Calculated properties

NbTi3 (Cmcm, orthorhombic) | r²SCAN | density of electronic states g(E) within roughly 0.2 eV on either side of the Fermi level 1.095 states/eV per atom
Nb2Ta2Zr (C2/m, monoclinic) | r²SCAN | density of electronic states g(E) within roughly 0.2 eV on either side of the Fermi level 1.463 states/eV per atom
In2Au2B (Immm, orthorhombic), on the lattice of Ir2In2B | r²SCAN | density of electronic states g(E) within roughly 0.2 eV on either side of the Fermi level 0.353 states/eV per atom
Al2CsKSi2 (P4mm, tetragonal) | DFT-LDA | density of electronic states g(E) within roughly 0.2 eV on either side of the Fermi level 0.121 states/eV per atom
PbPdBaSi2 (I4mm, tetragonal), on the lattice of BaPdGeSi2 | HSE | density of electronic states g(E) within roughly 0.2 eV on either side of the Fermi level 0.268 states/eV per atom
Mo2WTiSi4 (Pmm2) | BEEF-vdW | density of electronic states g(E) within roughly 0.2 eV on either side of the Fermi level 0.483 states/eV per atom
InTi (P4/mmm, tetragonal) | TM | density of electronic states g(E) within roughly 0.2 eV on either side of the Fermi level 0.784 states/eV per atom | ⟨v_F⟩ 3.722 10⁵ m/s
Ga2ZnMgSr (I-4m2, tetragonal), +1.5% biaxial strain in the (110) plane, other dimensions held | mBEEF | density of electronic states g(E) within roughly 0.2 eV on either side of the Fermi level 0.420 states/eV per atom | elastic strain energy 2.925 meV atom⁻¹ | average in-plane normal stress (+ tensile, − compressive) 1.198 GPa
SnAu4Pd (C2/m, monoclinic), +2.25% biaxial strain in the (010) plane, other dimensions held | DFT-LDA | density of electronic states g(E) within roughly 0.2 eV on either side of the Fermi level 0.359 states/eV per atom
Pt3Au (I4/mmm, tetragonal) | PBEsol+SOC | density of electronic states g(E) within roughly 0.2 eV on either side of the Fermi level 1.165 states/eV per atom | ⟨v_F⟩ 2.855 10⁵ m/s
TaNbRu2 (P4/mmm) | DFT-LDA | density of electronic states g(E) within roughly 0.2 eV on either side of the Fermi level 0.828 states/eV per atom | ⟨v_F⟩ 4.236 10⁵ m/s
Cu3AsSe3S (R3m, rhombohedral), at 4 GPa | HSE12s | density of electronic states g(E) within roughly 0.2 eV on either side of the Fermi level 0.098 states/eV per atom
CuAl2W (P4/mmm, tetragonal) | DFT-LDA | density of electronic states g(E) within roughly 0.2 eV on either side of the Fermi level 0.469 states/eV per atom
Al3Rh2Mn (P4/mmm, tetragonal), +0.75% biaxial strain in the (001) plane | HISS | density of electronic states g(E) within roughly 0.2 eV on either side of the Fermi level 0.198 states/eV per atom | spin polarisation near the Fermi level -33.62 % | maximum atom-resolved spin moment 3.884 Bohr magnetons | elastic strain energy 0.996 meV atom⁻¹ | average in-plane normal stress (+ tensile, − compressive) 1.700 GPa
LaCoSi2 (Cmcm) | MS1 | density of electronic states g(E) within roughly 0.2 eV on either side of the Fermi level 0.466 states/eV per atom | spin polarisation near the Fermi level 24.16 % | maximum atom-resolved spin moment 0.667 Bohr magnetons
AuV5 (Cmmm, orthorhombic) | HSE | density of electronic states g(E) within roughly 0.2 eV on either side of the Fermi level 0.546 states/eV per atom | arithmetic mean of the Voigt and Reuss shear moduli 76.60 GPa | E_VRH 204.4 GPa | ν (Hill average) 0.334 | polycrystalline longitudinal elastic wave velocity v_l 5.796 km/s | shear sound speed (polycrystalline) 2.894 km/s